{"formula": "MnPd6Au12", "sg": "R-3, #148", "xc": "DFT-r2SCAN", "theoretical band gap with SOC [eV]": 0.00}
{"formula": "SrPd2SbAs", "sg": "I4/mmm, #139", "xc": "DFT-HSE06", "theoretical band gap with SOC [eV]": 0.00}
{"formula": "Pd8Sb2Se", "sg": "C2/m, #12", "xc": "DFT-r2SCAN", "theoretical band gap with SOC [eV]": 0.00}
{"formula": "CeThIr2P2", "sg": "P-3m1, #164", "xc": "DFT-r2SCAN", "theoretical band gap with SOC [eV]": 0.00}